Computed values

(CH3)3CNH2 adsorbed on Rh(111) precovered with 1.9 (Cp) per nm² (1.57 nm² cell) was studied in rev-vdW-DF2 (remark: this method missed its lab check on clean surfaces; the clean surface's cell may differ in width), where its weakening of adsorption relative to the clean surface (positive if weaker) equals 0.19 eV.

Within r2SCAN+rVV10//rev-vdW-DF2, OH* on Ir(111) at an acac precoverage of 1.9 nm⁻² (1.61 nm² cell, acac: acetylacetonate) (remark: the same calculation in rev-vdW-DF2 missed its lab check on clean surfaces; the clean surface's cell may differ in width) is found to have a weakening of adsorption relative to the clean surface (positive if weaker) of -0.17 eV.

Within rev-vdW-DF2, NO on the DMBD-covered Ru(0001) surface (1.3 DMBD nm⁻²) (1.59 nm² cell, dmbd: 2,3-dimethylbutadiene) (remark: this method missed its lab check on clean surfaces; the clean surface's cell may differ in width) is found to have a weakening of adsorption relative to the clean surface (positive if weaker) of -0.13 eV.

Within optB88-vdW//rev-vdW-DF2, CH2 adsorbed on Mo(110) precovered with 2.3 (EtCp) per nm² (1.75 nm² cell) (remark: the same calculation in rev-vdW-DF2 missed its lab check on clean surfaces; the clean surface's cell may differ in width) is found to have a weakening of adsorption relative to the clean surface (positive if weaker) of 0.07 eV.

atomic H adsorbed on Al-terminated RuAl(100) precovered with 2.5 Me-amd per nm² (1.61 nm² cell, Me-amd: N,N'-dimethylacetamidinate) was studied in RPBE//rev-vdW-DF2 (remark: the same calculation in rev-vdW-DF2 missed its lab check on clean surfaces; the clean surface's cell may differ in width), where its weakening of adsorption relative to the clean surface (positive if weaker) equals -0.07 eV.

SiH3SiH2 adsorbed on Si-terminated Mo3Si(110) precovered with 8.9 Si per nm² (1.35 nm² cell) was studied in rev-vdW-DF2 (remark: this method missed its lab check on clean surfaces; an adsorbate has partly split), where its weakening of adsorption relative to the clean surface (positive if weaker) equals 1.06 eV.

Within rev-vdW-DF2, Si$_{2}$H$_{6}$ on Co/Si-terminated CoSi(100) with 13.7 preadsorbed Si atoms per nm² (1.17 nm² surface supercell) (remark: this method missed its lab check on clean surfaces; an adsorbed state may be short-lived; it may split as it lands; it binds differently on the clean surface) is found to have a weakening of adsorption relative to the clean surface (positive if weaker) of 1.85 eV.

Within optB88-vdW//rev-vdW-DF2, NiCp(NO) adsorbed on Ni-terminated δ-Ni2Si(100) (axes b < a < c) precovered with 7.6 H per nm² (1.05 nm² surface supercell) (remark: the same calculation in rev-vdW-DF2 missed its lab check on clean surfaces; the layer rearranges into a higher form than its reference, and a lower one may exist; an adsorbate's ring lies on the surface, and has nearly left its metal) is found to have a weakening of adsorption relative to the clean surface (positive if weaker) of 0.46 eV.